Computed values

| Crystal | Case | Theory | Remark | Result |
|---|---|---|---|---|
| monoclinic gallia | Be atom occupying a Ga lattice site complexed with a Li interstitial defect, q = 0, 4-coordinate Ga site, point group Cs | DFT (r2SCAN) | - | mean separation of the defect's beryllium atom from 3 neighbouring oxygen atoms 1.566 angstrom; shortest Li–O bond length at the defect 1.775 angstrom; total spin moment m_spin 0 Bohr magnetons |
| amorphous In-Zn oxide (In:Zn = 1:3) | Zn atom (neighbours O at 1.98, 2.00 and 2.03 Å; H at 1.59 Å; nearest metal Zn at 2.92 Å; 1.59 Å from the defect) at an O vacancy holding one H (charge -1; as H on metal; the missing O was bonded to 1 In and 3 Zn; nearest metals In at 1.7 Å, Zn at 1.9 Å, Zn at 2.0 Å, Zn at 2.2 Å and Zn at 3.1 Å) | LAK on r2SCAN geometries | such values missed their lab check; a learned potential made the glass; it may ionize in a larger cell; metals trap two of the electrons, and in HSE06 such forms are almost never as stable as charge +1; the sign means little, as η is near 1 | ⁶⁷Zn quadrupolar coupling constant C_Q 16.9 MHz; η_Q 0.94 |
| zircon-type hafnium orthosilicate | Sb atom occupying a Hf lattice site, spin-polarized, total moment 1 μB at charge state -4 and 0 μB at charge state -5 | HISS | one charge is never the lowest (negative U); it has rearranged away from the named sites; an unsure charge correction; such values missed their lab check | reorganization energy in charge state -4, from the optimized geometry of charge state -5 1.31 eV; S (q = -4, from the q = -5 geometry) 36; energy of the effective phonon mode at charge -4, 1D configuration coordinate for the -4/-5 transition 31 meV; reorganization energy in charge state -5, from the optimized geometry of charge state -4 1.31 eV; S (q = -5, from the q = -4 geometry) 36; energy of the effective phonon mode at charge -5, 1D configuration coordinate for the -4/-5 transition 31 meV |
| otherwise Cl-covered Ge(001)-2×1 | reaction GeCl4(g) → GeCl3* + Cl* (dissociative adsorption) at the two atoms of one dimer (bare Ge and bare Ge), 2.56 nm² cell | transition-state theory on RPBE//r2SCAN+rVV10 | r2SCAN+rVV10 missed its lab check on barriers | common logarithm of the barrier-crossing frequency per free site, in s⁻¹, from the gas at 1 Torr and 300 °C -7.4; common logarithm of the barrier-crossing frequency per free site, in s⁻¹, from the gas at 1 Torr and 400 °C -6.1; common logarithm of the barrier-crossing frequency per free site, in s⁻¹, from the gas at 1 Torr and 500 °C -5.1 |